DFT results

* dissociation of MoOClI into MoOI and Cl in the gas phase: CCSD(T)//ωB97X-D3(BJ) (remark: not checked against measurements; some of this molecule's thresholds have a large triples correction) bond dissociation energy at 0 K 4.41 eV
* gas-phase dissociation AlCpCl2 → AlCl2 + Cp: B2GP-PLYP-D3(BJ)//ωB97X-D3(BJ) (remark: not checked against measurements) bond dissociation energy at 0 K 3.40 eV
* dissociation of GaH2I into GaH2 and I in the gas phase: CCSD(T)//ωB97X-D3(BJ) (remark: not checked against measurements) bond dissociation energy at 0 K 3.25 eV
* H atom loss from gas-phase CF3CH=CHF to form CF3CHCF, parent molecule: (E)-1,3,3,3-tetrafluoropropene: r²SCAN-D4//ωB97X-D3(BJ) (remark: not checked against measurements) bond dissociation energy at 0 K 4.61 eV
* gas-phase dissociation HfCp2H2 → HfCpH2 + Cp: PBE0-D3(BJ)//ωB97X-D3(BJ) (remark: not checked against measurements) bond dissociation energy at 0 K 4.81 eV
* dissociation of Si2H3 into SiH2Si and H in the gas phase, parent molecule: disilenyl radical: B2GP-PLYP-D3(BJ)//ωB97X-D3(BJ) (remark: not checked against measurements) bond dissociation energy at 0 K 2.72 eV
* the gas-phase dissociation MoH2F3 → MoHF3 + H: B2GP-PLYP-D3(BJ)//ωB97X-D3(BJ) (remark: not checked against measurements) bond dissociation energy at 0 K 1.66 eV
* gas-phase dissociation TiCp(OMe)3 → TiCp(OMe)2 + OCH3: B2GP-PLYP-D3(BJ)//ωB97X-D3(BJ) (remark: not checked against measurements) bond dissociation energy at 0 K 3.75 eV
* gas-phase dissociation GeCl2(NMe3) → GeCl2 + NMe3: B2GP-PLYP-D3(BJ)//ωB97X-D3(BJ) (remark: not checked against measurements) bond dissociation energy at 0 K 1.24 eV
* gas-phase dissociation SiH(OMe)2 → Si(OMe)2 + H: PBE0-D3(BJ)//ωB97X-D3(BJ) (remark: not checked against measurements) bond dissociation energy at 0 K 1.78 eV
* the gas-phase dissociation AlOCl2 → AlCl2 + O: PBE0-D3(BJ)//ωB97X-D3(BJ) (remark: not checked against measurements) bond dissociation energy at 0 K 4.41 eV
* gas-phase dissociation As(NMe2) → As + NMe2: ωB97M-V//ωB97X-D3(BJ) (remark: not checked against measurements; a ground state's spin is unsure) bond dissociation energy at 0 K 2.20 eV